Computed values

formula	symmetry	functional	result
Rb3BiSb2O6	P-3m1	r2SCAN meta-GGA	5s-projected electron count per Sb site in the occupied bands 1.3; antimony 5s band centre (filled states only, valence band top at zero) -6.91 eV; 5p-projected electron count per Sb site in the occupied bands 1.8; antimony 5p band centre (filled states only, valence band top at zero) -3.70 eV; 2p-projected electron count per O site in the occupied bands 5.1; oxygen 2p band centre (filled states only, valence band top at zero) -2.80 eV
BaCu2Zn2As3	Cmcm	r2SCAN meta-GGA	4s-projected electron count per As site in the occupied bands 1.8; mean energy of the filled arsenic 4s states measured from the Fermi level -11.03 eV; 4p-projected electron count per As site in the occupied bands 4.5; mean energy of the filled arsenic 4p states measured from the Fermi level -3.03 eV
antiperovskite Sc3InB	Pm-3m	r2SCAN meta-GGA	2p-projected electron count per B site in the occupied bands 2.8; mean energy of the filled boron 2p states measured from the Fermi level -1.23 eV
Sr2ZnBi2	Ibam	r2SCAN+rVV10	3d-projected electron count per Zn site in the occupied bands 10; mean energy of the filled zinc 3d states measured from the Fermi level -7.70 eV; 6s-projected electron count per Bi site in the occupied bands 1.8; mean energy of the filled bismuth 6s states measured from the Fermi level -10.75 eV; 6p-projected electron count per Bi site in the occupied bands 4.8; mean energy of the filled bismuth 6p states measured from the Fermi level -1.94 eV
Y4Fe4In	C2/m	r2SCAN meta-GGA	5p-projected electron count per In site in the occupied bands 2.7; mean energy of the filled indium 5p states measured from the Fermi level -2.32 eV
Sr2In3Ge2	C2/m	r2SCAN meta-GGA	5s-projected electron count per In site in the occupied bands 1.4; mean energy of the filled indium 5s states measured from the Fermi level -4.85 eV; 5p-projected electron count per In site in the occupied bands 2.0; mean energy of the filled indium 5p states measured from the Fermi level -2.74 eV; 4s-projected electron count per Ge site in the occupied bands 1.5; mean energy of the filled germanium 4s states measured from the Fermi level -8.24 eV
Sc2CoIn	P4/mmm	r2SCAN meta-GGA	3d-projected electron count per Sc site in the occupied bands 1.9; mean energy of the filled scandium 3d states measured from the Fermi level -1.81 eV; 3d-projected electron count per Co site in the occupied bands 7.8; mean energy of the filled cobalt 3d states measured from the Fermi level -2.24 eV; 5s-projected electron count per In site in the occupied bands 1.2; mean energy of the filled indium 5s states measured from the Fermi level -5.96 eV
Mn3I7Br	P3m1	r2SCAN+U+rVV10	3d-projected electron count per Mn site in the occupied bands 5.2; mean energy of the filled manganese 3d states measured from the Fermi level -4.07 eV; 5p-projected electron count per I site in the occupied bands 5.4; mean energy of the filled iodine 5p states measured from the Fermi level -1.91 eV; 4p-projected electron count per Br site in the occupied bands 5.6; mean energy of the filled bromine 4p states measured from the Fermi level -2.86 eV
C10H11NO4S	P-1	r2SCAN+rVV10	2p-projected electron count per C site in the occupied bands 2.8; carbon 2p band centre (filled states only, valence band top at zero) -4.85 eV; 1s-projected electron count per H site in the occupied bands 0.6; hydrogen 1s band centre (filled states only, valence band top at zero) -5.23 eV; 2p-projected electron count per O site in the occupied bands 4.5; oxygen 2p band centre (filled states only, valence band top at zero) -4.06 eV
Sc6Ni13Ga4	Im-3m	r2SCAN meta-GGA	4p-projected electron count per Ga site in the occupied bands 2.6; mean energy of the filled gallium 4p states measured from the Fermi level -3.67 eV
TiNiPdZn	I-4m2	r2SCAN meta-GGA	3d-projected electron count per Ti site in the occupied bands 3.0; mean energy of the filled titanium 3d states measured from the Fermi level -2.54 eV; 3d-projected electron count per Ni site in the occupied bands 8.9; mean energy of the filled nickel 3d states measured from the Fermi level -2.34 eV; 4d-projected electron count per Pd site in the occupied bands 9.3; mean energy of the filled palladium 4d states measured from the Fermi level -4.41 eV
Zr4RhSi	I422	r2SCAN meta-GGA	4d-projected electron count per Zr site in the occupied bands 3.1; mean energy of the filled zirconium 4d states measured from the Fermi level -1.67 eV; 4d-projected electron count per Rh site in the occupied bands 8.3; mean energy of the filled rhodium 4d states measured from the Fermi level -3.25 eV; 3p-projected electron count per Si site in the occupied bands 3.0; mean energy of the filled silicon 3p states measured from the Fermi level -3.04 eV
CaLaGa2	P4/mmm	r2SCAN meta-GGA	5d-projected electron count per La site in the occupied bands 2.2; mean energy of the filled lanthanum 5d states measured from the Fermi level -1.96 eV; 4f-projected electron count per La site in the occupied bands 0.2; mean energy of the filled lanthanum 4f states measured from the Fermi level -1.03 eV; 4s-projected electron count per Ga site in the occupied bands 1.4; mean energy of the filled gallium 4s states measured from the Fermi level -5.89 eV
NbV6Sn6	P6/mmm	r2SCAN meta-GGA	5p-projected electron count per Sn site in the occupied bands 2.9; mean energy of the filled tin 5p states measured from the Fermi level -3.37 eV
La3Rh2Zn2Si4	Immm	r2SCAN meta-GGA	5d-projected electron count per La site in the occupied bands 2.4; mean energy of the filled lanthanum 5d states measured from the Fermi level -2.27 eV; 4f-projected electron count per La site in the occupied bands 0.2; mean energy of the filled lanthanum 4f states measured from the Fermi level -1.96 eV; 4d-projected electron count per Rh site in the occupied bands 8.3; mean energy of the filled rhodium 4d states measured from the Fermi level -3.23 eV
AgCuHfSe3	Cmcm	r2SCAN meta-GGA	4d-projected electron count per Ag site in the occupied bands 9.9; silver 4d band centre (filled states only, valence band top at zero) -3.92 eV; 3d-projected electron count per Cu site in the occupied bands 9.7; copper 3d band centre (filled states only, valence band top at zero) -2.70 eV; 5d-projected electron count per Hf site in the occupied bands 2.8; 4p-projected electron count per Se site in the occupied bands 4.7
IrAuZn	P4/nmm	r2SCAN meta-GGA	5d-projected electron count per Ir site in the occupied bands 8.1; mean energy of the filled iridium 5d states measured from the Fermi level -3.57 eV; 5d-projected electron count per Au site in the occupied bands 9.8; mean energy of the filled gold 5d states measured from the Fermi level -4.76 eV; 3d-projected electron count per Zn site in the occupied bands 10; mean energy of the filled zinc 3d states measured from the Fermi level -7.64 eV
MgCoSn2V3(PO4)6	P1	r2SCAN+U	3d-projected electron count per V site in the occupied bands 3.0; vanadium 3d band centre (filled states only, valence band top at zero) -2.93 eV; 3p-projected electron count per P site in the occupied bands 1.0; phosphorus 3p band centre (filled states only, valence band top at zero) -6.59 eV; 2p-projected electron count per O site in the occupied bands 5.0; oxygen 2p band centre (filled states only, valence band top at zero) -4.42 eV
Hf2Nb4C3S3	C2/c	r2SCAN meta-GGA	5d-projected electron count per Hf site in the occupied bands 3.0; 4d-projected electron count per Nb site in the occupied bands 4.1; mean energy of the filled niobium 4d states measured from the Fermi level -3.85 eV; 2p-projected electron count per C site in the occupied bands 3.3; mean energy of the filled carbon 2p states measured from the Fermi level -4.56 eV; 3p-projected electron count per S site in the occupied bands 4.6
InGa6	P4/nbm	r2SCAN meta-GGA	5s-projected electron count per In site in the occupied bands 1.3; mean energy of the filled indium 5s states measured from the Fermi level -3.90 eV; 5p-projected electron count per In site in the occupied bands 1.3; mean energy of the filled indium 5p states measured from the Fermi level -4.26 eV; 4s-projected electron count per Ga site in the occupied bands 1.1; mean energy of the filled gallium 4s states measured from the Fermi level -5.73 eV
Tl3AcBi2Te6	C2/m	r2SCAN+rVV10	6d-projected electron count per Ac site in the occupied bands 1.9; 5f-projected electron count per Ac site in the occupied bands 0.4; actinium 5f band centre (filled states only, valence band top at zero) -3.25 eV; 5s-projected electron count per Te site in the occupied bands 1.8; tellurium 5s band centre (filled states only, valence band top at zero) -10.51 eV; 5p-projected electron count per Te site in the occupied bands 4.4
EuCr2B6	Immm	r2SCAN meta-GGA	5d-projected electron count per Eu site in the occupied bands 1.8; mean energy of the filled europium 5d states measured from the Fermi level -4.29 eV; 4f-projected electron count per Eu site in the occupied bands 6.7; mean energy of the filled europium 4f states measured from the Fermi level -0.58 eV; 3d-projected electron count per Cr site in the occupied bands 5.1; mean energy of the filled chromium 3d states measured from the Fermi level -2.81 eV
Sr2LaBiO6	R-3	r2SCAN meta-GGA	6p-projected electron count per Bi site in the occupied bands 1.1; bismuth 6p band centre (filled states only, valence band top at zero) -3.25 eV; 2p-projected electron count per O site in the occupied bands 5.0; oxygen 2p band centre (filled states only, valence band top at zero) -1.21 eV
MnP2O7	P21/c	r2SCAN+U	3d-projected electron count per Mn site in the occupied bands 4.7; manganese 3d band centre (filled states only, valence band top at zero) -4.04 eV; 3p-projected electron count per P site in the occupied bands 1.1; phosphorus 3p band centre (filled states only, valence band top at zero) -5.27 eV; 2p-projected electron count per O site in the occupied bands 5.0; oxygen 2p band centre (filled states only, valence band top at zero) -2.88 eV
BaH2SiP4O14	P-1	r2SCAN meta-GGA	3p-projected electron count per P site in the occupied bands 1.1; phosphorus 3p band centre (filled states only, valence band top at zero) -5.45 eV; 2p-projected electron count per O site in the occupied bands 5.1; oxygen 2p band centre (filled states only, valence band top at zero) -2.83 eV
Ag2Cr2PS6	C2/m	r2SCAN meta-GGA	4d-projected electron count per Ag site in the occupied bands 9.8; silver 4d band centre (filled states only, valence band top at zero) -4.18 eV; 3d-projected electron count per Cr site in the occupied bands 4.8; chromium 3d band centre (filled states only, valence band top at zero) -2.72 eV; 3p-projected electron count per P site in the occupied bands 2.7; 3p-projected electron count per S site in the occupied bands 4.6
Rb2MgBr4	I4/mmm	r2SCAN+rVV10	4p-projected electron count per Rb site in the occupied bands 6.0; rubidium 4p band centre (filled states only, valence band top at zero) -9.15 eV; 4p-projected electron count per Br site in the occupied bands 5.8; bromine 4p band centre (filled states only, valence band top at zero) -1.13 eV
LaAgIn3	I4mm	r2SCAN meta-GGA	5d-projected electron count per La site in the occupied bands 2.1; mean energy of the filled lanthanum 5d states measured from the Fermi level -1.93 eV; 4f-projected electron count per La site in the occupied bands 0.1; mean energy of the filled lanthanum 4f states measured from the Fermi level -1.25 eV; 4d-projected electron count per Ag site in the occupied bands 9.7; mean energy of the filled silver 4d states measured from the Fermi level -5.41 eV
ZrNbO4F	P2221	r2SCAN meta-GGA	2p-projected electron count per F site in the occupied bands 5.5; fluorine 2p band centre (filled states only, valence band top at zero) -4.91 eV
Ba3LaY2Te6	C2/m	r2SCAN+rVV10	5p-projected electron count per Ba site in the occupied bands 6.0; mean energy of the filled barium 5p states measured from the Fermi level -14.73 eV; 5d-projected electron count per La site in the occupied bands 2.2; 4f-projected electron count per La site in the occupied bands 0.2; mean energy of the filled lanthanum 4f states measured from the Fermi level -2.54 eV; 4d-projected electron count per Y site in the occupied bands 2.1
Y2TiRh4P3	P-4m2	r2SCAN meta-GGA	4d-projected electron count per Y site in the occupied bands 2.1; mean energy of the filled yttrium 4d states measured from the Fermi level -2.92 eV; 3d-projected electron count per Ti site in the occupied bands 2.9; mean energy of the filled titanium 3d states measured from the Fermi level -2.39 eV; 4d-projected electron count per Rh site in the occupied bands 8.3; mean energy of the filled rhodium 4d states measured from the Fermi level -3.35 eV
LaRh2Ga3	Cmcm	r2SCAN meta-GGA	4s-projected electron count per Ga site in the occupied bands 1.1; mean energy of the filled gallium 4s states measured from the Fermi level -7.00 eV; 4p-projected electron count per Ga site in the occupied bands 2.0; mean energy of the filled gallium 4p states measured from the Fermi level -3.30 eV